Formula; System; Functional; Remark; Result
oxygen-vacancy–fluorine complex near the interface of an amorphous La2O3 film on amorphous SiO2; 2.4 Å into the amorphous La2O3 from interface 1; TASK; "one site in one model; the same calculation in HSE06 missed its lab check"; E(+1/0) − EV, with EV of amorphous La2O3 3.83 eV
oxygen vacancy near the a-La2O3/a-HfO2 interface; 0.5 Å into the amorphous HfO2 from interface 1, at a site bonded to 2 Hf + 2 La; r2SCAN; "one site in one model; the glass itself may hold the carrier; a lower structure may be missing; the same calculation in HSE06 missed its lab check"; E(+2/+1) − EV, with EV of amorphous La2O3 2.86 eV